Calculated properties

- LiLuTe₂ (R3̄m), (112̄0) facet, 14.7 Å thick film: HSE ionization potential (IP) 5.24 eV
- SrCa2Te3 (Immm), (001) surface, 6.8 Å film: HSE ionization potential (IP) 4.44 eV
- BaCoTaO₅ (C2/c), (110) facet, 10.6 Å thick film: HSE ionization potential (IP) 5.76 eV
- In2Al3P3As2 (Imm2), (010) surface, 8.1 Å film: HSE ionization potential (IP) 5.57 eV
- Ge₅S₂SeTe₂ (Cm), (010) facet, 5.9 Å thick film: HISS ionization potential (IP) 5.08 eV
- Ag₂GaBS₄ (I4̄), (100) facet, 8.2 Å thick film: r²SCAN ionization potential (IP) 6.00 eV
- FrK₂As (Fm3̄m), (110) facet, 5.9 Å thick film: r²SCAN ionization potential (IP) 1.84 eV
- GaBNP, In substituting for Ga in a sheet, 1 in 8: HSE ionization potential (IP) 5.91 eV
- GaAl₂As₃ (Pmn2₁), (100) facet, 8.0 Å thick film: optB86b-vdW ionization potential (IP) 5.38 eV
- SrCaNCl (R3m), (112̄0) facet, 11.2 Å thick film: revTPSS ionization potential (IP) 2.71 eV
- Sn5SSe4 (I4/mmm), (110) surface, 11.8 Å film: r2SCAN+rVV10 ionization potential (IP) 4.27 eV
- BaI₂O₆ (C2/c), (010) facet, 7.9 Å thick film: r2SCAN+D3(BJ)-ATM ionization potential (IP) 6.97 eV
- BaPb₂C₂O₆F₂ (R3̄m), two-dimensional (2D) nanosheet, number of layers: 1: rVV10 ionization potential (IP) 5.28 eV
- AuAlS₂ (P2/c), (110) facet, 6.3 Å thick film: HISS ionization potential (IP) 7.70 eV
- baryte-type cesium permanganate, (001) facet, 4.0 Å thick film: HSE ionization potential (IP) 8.23 eV
- Cd3Hg2S3Se2 (C2), (100) surface, 9.4 Å film: LDA ionization potential (IP) 5.91 eV
- MgAuBiTe₃ (P2₁/m), (010) facet, 8.8 Å thick film: GGA-PBEsol ionization potential (IP) 5.20 eV
- BaCaSi (Pnma), (010) facet, 10.0 Å thick film: r2SCAN+D3(BJ)-ATM ionization potential (IP) 2.67 eV
- thallium metaphosphate (P2₁/c), (001) facet, 6.0 Å thick film: HSE ionization potential (IP) 7.52 eV
- Ca₂O₂Cl₃ (C2/m), (010) facet, 8.0 Å thick film: HSE ionization potential (IP) 6.55 eV
- ZrS2Br2 (C2/m), sheet, 1 layer: HSE06+D3 ionization potential (IP) 6.82 eV
- BaAgBi (P4/nmm), (100) facet, 7.5 Å thick film: HISS+SOC ionization potential (IP) 3.55 eV
- ordered Sb₂S₁.₅Te₁.₅ (P2/m), two-dimensional (2D) nanosheet, N = 2 layers: TPSS ionization potential (IP) 4.92 eV
- calcium pyrotantalate (C2/m), (110) facet, 10.9 Å thick film: HSE ionization potential (IP) 7.58 eV